Calculated properties

DFT-r2SCAN run on YbPdSn (space group P-62m), (11-21) surface, ending in PdSn over Yb finished: vacuum work function = 4.11 eV
DFT-r2SCAN run on In₂Y₄O(103) surface (space group I4/mmm), terminated by half a plane of Y, with In beneath finished: vacuum work function = 2.67 eV
DFT-r2SCAN run on Ga₃PtY₄(011) surface (space group Imm2), Ga-terminated, with Ga, Y and Ga beneath finished: vacuum work function = 4.08 eV
r2SCAN+rVV10 run on BeCu₂GeTe₄(110) surface (space group I4̄), CuGeTe₂-terminated, with CuBeTe₂ beneath finished: vacuum work function = 5.14 eV
r2SCAN+rVV10 run on La₆SbP₂Se₃(001) surface (space group C2/m), Sb-terminated, with La beneath finished: vacuum work function = 4.49 eV
DFT-r2SCAN run on BiIn₆(101̄0) surface (space group R3̄), In-terminated, with Bi beneath finished: vacuum work function = 3.92 eV
DFT-r2SCAN run on Pt₃Ta(010) surface (space group Pmmn), TaPt-terminated, with 2 Pt beneath finished: vacuum work function = 4.18 eV
DFT-r2SCAN run on MnP-type PdSi(001) surface, Si-terminated, with Pd beneath finished: vacuum work function = 4.75 eV
DFT-r2SCAN run on Co₅La(011) surface (space group Imma), Co-terminated, with Co and 4 Co beneath finished: vacuum work function = 4.86 eV
DFT-r2SCAN run on Zn₄PtPdLa₂(001) surface (space group Amm2), La-terminated, with 2 Zn and Pd beneath finished: vacuum work function = 2.55 eV
DFT-r2SCAN run on MnNi5 (space group Cmmm), (131) surface, ending in MnNi5 over MnNi5 finished: vacuum work function = 4.77 eV
DFT-r2SCAN run on Nb₇B₆C₃(021) surface (space group Cmmm), Nb-terminated, with B beneath finished: vacuum work function = 4.30 eV
DFT-r2SCAN run on Ag₅PtLa₆(001) surface (space group Cmmm), terminated by 3 Ag, with 3 La beneath finished: vacuum work function = 3.90 eV
DFT-r2SCAN run on Bi₂Ti(010) surface (space group Fddd), Bi-terminated, with Ti₂Bi₂ beneath finished: vacuum work function = 4.16 eV
DFT-r2SCAN run on NbRhSb (space group F-43m), (100) surface, ending in half a plane of Rh over NbSb finished: vacuum work function = 4.20 eV
DFT-r2SCAN run on RuNiHf₂Sb₂(101) surface (space group I4̄2d), HfSb-terminated, with Ru, HfSb and Ru beneath finished: vacuum work function = 4.18 eV
DFT-r2SCAN run on PdGa5 (space group I4/mcm), (110) surface, ending in Ga over PdGa finished: vacuum work function = 4.14 eV
DFT-r2SCAN run on Ge7Si9 (space group Pm), (210) surface, ending in Ge7Si9 over Ge7Si9 finished: vacuum work function = 4.71 eV
DFT-r2SCAN run on Rh₂CaGe₂(103) surface (space group I4/mmm), Rh-terminated, with Ge beneath finished: vacuum work function = 4.07 eV
r2SCAN+rVV10 run on La₆P₅F(101̄) surface (space group C2/m), La₆P₅F-terminated, with La₆P₅F beneath finished: vacuum work function = 2.80 eV
DFT-r2SCAN run on TaSnS₂(101̄1) surface (space group P6₃/mmc), terminated by half a plane of Sn, with S beneath finished: vacuum work function = 4.53 eV
DFT-r2SCAN run on NdRh2Si2 (space group I4/mmm), (101) surface, ending in half a plane of Nd over Rh finished: vacuum work function = 2.91 eV
DFT-r2SCAN run on CaMgPt2Si2 (space group P-3m1), (10-10) surface, ending in PtSi over PtSi finished: vacuum work function = 4.69 eV
DFT-r2SCAN run on MoTa₇(001) surface (space group C2/m), Mo-terminated, with Ta beneath finished: vacuum work function = 3.77 eV